Calculations on gaseous VI4 (name: vanadium tetraiodide) with ωB97M-V//ωB97X-D3(BJ) (remark: not checked against measurements; unsure, as CCSD(T) disagrees) yield an electron affinity E(optimized neutral) − E(optimized anion) of 4.50 eV. Calculations on gaseous Ge(SMe)3 (name: tris(methanethiolato)germanium) with ωB97M-V//ωB97X-D3(BJ) (remark: not checked against measurements) yield an electron affinity E(optimized neutral) − E(optimized anion) of 2.68 eV. Calculations on gaseous ZnMeF (name: fluoro(methyl)zinc) with r2SCAN-D4//ωB97X-D3(BJ) (remark: not checked against measurements; the ion is at best metastable; a dipole-bound anion wouldn't show in this basis) yield an electron affinity E(optimized neutral) − E(optimized anion) of 0.04 eV. With B2GP-PLYP-D3(BJ)//ωB97X-D3(BJ), we obtain for gaseous SiH2(PMe3) (name: dihydrido(trimethylphosphine)silicon) (remark: not checked against measurements; the ion is at best metastable; a dipole-bound anion wouldn't show in this basis) an adiabatic EA (anion relaxes to weakly associated fragments) of -0.45 eV. With r2SCAN-D4//ωB97X-D3(BJ), we obtain for gaseous ZrCp(NMe2)2 (name: (cyclopentadienyl)bis(dimethylamido)zirconium) (remark: not checked against measurements; a ground state's spin is unsure; more diffuse functions might bind the anion more; the ion is at best metastable) an electron affinity E(optimized neutral) − E(optimized anion) of 0.04 eV and an anion vertical detachment energy of 0.07 eV. Calculations on gaseous Zn(OH)(Me-amd) (name: (N,N'-dimethylacetamidinato)(hydroxo)zinc) with r2SCAN-D4//ωB97X-D3(BJ) (remark: not checked against measurements; the ion is at best metastable; a dipole-bound anion wouldn't show in this basis) yield an electron affinity E(optimized neutral) − E(optimized anion) of -0.11 eV. With r2SCAN-D4//ωB97X-D3(BJ), we obtain for gaseous GaMe3(NH3) (name: amminetrimethylgallium) (remark: not checked against measurements; the ion is at best metastable; a dipole-bound anion wouldn't show in this basis) an adiabatic EA (anion relaxes to weakly associated fragments) of -0.55 eV. With ωB97M-V//ωB97X-D3(BJ), we obtain for gaseous Sn(NCO)3 (name: tris(isocyanato)tin) (remark: not checked against measurements) an electron affinity E(optimized neutral) − E(optimized anion) of 4.38 eV. Calculations on gaseous Ru(C6H6) (name: (benzene)ruthenium) with ωB97M-V//ωB97X-D3(BJ) (remark: not checked against measurements; unsure, as CCSD(T) disagrees) yield an electron affinity E(optimized neutral) − E(optimized anion) of 0.26 eV. With PBE0-D3(BJ)//ωB97X-D3(BJ), we obtain for gaseous AlMe2(nBu) (name: butyldimethylaluminium) (remark: not checked against measurements; the ion is at best metastable) an electron affinity E(optimized neutral) − E(optimized anion) of 0.04 eV and an anion vertical detachment energy of 0.77 eV. With B2GP-PLYP-D3(BJ)//ωB97X-D3(BJ), we obtain for gaseous Mo(NtBu)H2 (name: (tert-butylimido)dihydridomolybdenum) (remark: not checked against measurements) an electron affinity E(optimized neutral) − E(optimized anion) of 0.94 eV. With PBE0-D3(BJ)//ωB97X-D3(BJ), we obtain for gaseous ZnMe(NEt2) (name: (diethylamido)(methyl)zinc) (remark: not checked against measurements; the ion is at best metastable) an electron affinity E(optimized neutral) − E(optimized anion) of -0.38 eV and an anion vertical detachment energy of 0.65 eV. Calculations on gaseous FeCp(SiH3)(CO)2 (name: dicarbonyl(cyclopentadienyl)(silyl)iron) with B2GP-PLYP-D3(BJ)//ωB97X-D3(BJ) (remark: not checked against measurements; spin-contaminated) yield an electron affinity E(optimized neutral) − E(optimized anion) of -0.07 eV and an anion vertical detachment energy of 0.85 eV. With ωB97M-V//ωB97X-D3(BJ), we obtain for gaseous (CH3)2CHNNNH (remark: not checked against measurements) an electron affinity E(optimized neutral) − E(optimized anion) of 1.88 eV. With r2SCAN-D4//ωB97X-D3(BJ), we obtain for gaseous TaO(OH)3 (name: trihydroxooxotantalum) (remark: not checked against measurements; the ion is at best metastable) an electron affinity E(optimized neutral) − E(optimized anion) of -0.23 eV and an anion vertical detachment energy of 1.21 eV. With ωB97M-V//ωB97X-D3(BJ), we obtain for gaseous Al(C5Me5)Me2 (name: dimethyl(pentamethylcyclopentadienyl)aluminium) (remark: not checked against measurements; the ion is at best metastable) an AEA (anion rearranges) of -0.35 eV and a vertical detachment energy (VDE) of the structurally rearranged anion of 0.83 eV. With CCSD(T)//ωB97X-D3(BJ), we obtain for gaseous InF3(CO) (name: carbonyltrifluoroindium) (remark: not checked against measurements; the ion is at best metastable) an electron affinity E(optimized neutral) − E(optimized anion) of 1.86 eV and an anion vertical detachment energy of 3.01 eV. Calculations on gaseous W(CO)2(NO) (name: dicarbonyl(nitrosyl)tungsten) with B2GP-PLYP-D3(BJ)//ωB97X-D3(BJ) (remark: not checked against measurements; spin-contaminated; a ground state's spin is unsure) yield an electron affinity E(optimized neutral) − E(optimized anion) of 1.62 eV. Calculations on gaseous CF3Cl (name: chlorotrifluoromethane) with ωB97M-V//ωB97X-D3(BJ) (remark: not checked against measurements) yield an AEA (highly stretched anion) of 0.36 eV and a VDE (pronounced bond lengthening in the anion) of 3.21 eV. Calculations on gaseous ZrCp(OH)3 (name: (cyclopentadienyl)trihydroxozirconium) with ωB97M-V//ωB97X-D3(BJ) (remark: not checked against measurements; the ion is at best metastable) yield an electron affinity E(optimized neutral) − E(optimized anion) of -0.48 eV and an anion vertical detachment energy of 0.81 eV. With ωB97M-V//ωB97X-D3(BJ), we obtain for gaseous Si(CF3)F (name: fluoro(trifluoromethyl)silicon) an electron affinity E(optimized neutral) − E(optimized anion) of 1.28 eV. With PBE0-D3(BJ)//ωB97X-D3(BJ), we obtain for gaseous c-C4H3F5 (name: 1,1,2,2,3-pentafluorocyclobutane) (remark: not checked against measurements; the ion is at best metastable) an AEA (highly stretched anion) of -0.36 eV and a VDE (pronounced bond lengthening in the anion) of 2.84 eV. With r2SCAN-D4//ωB97X-D3(BJ), we obtain for gaseous MgMe2 (name: dimethylmagnesium) (remark: not checked against measurements; the ion is at best metastable) an electron affinity E(optimized neutral) − E(optimized anion) of 0.18 eV and an anion vertical detachment energy of 0.52 eV. Calculations on gaseous GeH2(OH)2 (name: dihydroxygermane) with r2SCAN-D4//ωB97X-D3(BJ) (remark: not checked against measurements; the ion is at best metastable) yield an electron affinity E(optimized neutral) − E(optimized anion) of -0.43 eV and an anion vertical detachment energy of 1.10 eV. With ωB97M-V//ωB97X-D3(BJ), we obtain for gaseous Hf(NH2)2 (name: diamidohafnium) (remark: not checked against measurements; the spin-orbit correction may lower a closed shell slightly too much; more diffuse functions might bind the anion more) an electron affinity E(optimized neutral) − E(optimized anion) of 0.05 eV. Calculations on gaseous ZnEt2(NHMe2) (name: (dimethylamine)diethylzinc) with r2SCAN-D4//ωB97X-D3(BJ) (remark: not checked against measurements; the ion is at best metastable; a dipole-bound anion wouldn't show in this basis) yield an adiabatic EA (anion relaxes to weakly associated fragments) of -0.57 eV. Calculations on gaseous ZnO (name: zinc monoxide) with r2SCAN-D4//ωB97X-D3(BJ) (remark: this method's mean absolute error is over its lab check's limit; the neutral has a lower form) yield an electron affinity E(optimized neutral) − E(optimized anion) of 2.39 eV. Calculations on gaseous Zr(NMe2)4 (name: tetrakis(dimethylamido)zirconium (TDMAZ)) with r2SCAN-D4//ωB97X-D3(BJ) (remark: not checked against measurements; the ion is at best metastable) yield an electron affinity E(optimized neutral) − E(optimized anion) of -0.34 eV and an anion vertical detachment energy of 0.26 eV. With B2GP-PLYP-D3(BJ)//ωB97X-D3(BJ), we obtain for gaseous MnI2 (name: manganese diiodide) (remark: not checked against measurements; spin-contaminated) an electron affinity E(optimized neutral) − E(optimized anion) of 1.45 eV. With ωB97M-V//ωB97X-D3(BJ), we obtain for gaseous GaH2(thf) (name: dihydrido(tetrahydrofuran)gallium) (remark: not checked against measurements) an adiabatic EA (anion relaxes to weakly associated fragments) of 0.92 eV. Calculations on gaseous NbCl (name: niobium monochloride) with PBE0-D3(BJ)//ωB97X-D3(BJ) (remark: not checked against measurements; a ground state's spin is unsure) yield an electron affinity E(optimized neutral) − E(optimized anion) of 1.11 eV and an anion vertical detachment energy of 1.26 eV. Calculations on gaseous SOF2 (name: thionyl fluoride) with r2SCAN-D4//ωB97X-D3(BJ) (remark: this method's mean absolute error is over its lab check's limit) yield an electron affinity E(optimized neutral) − E(optimized anion) of 1.27 eV.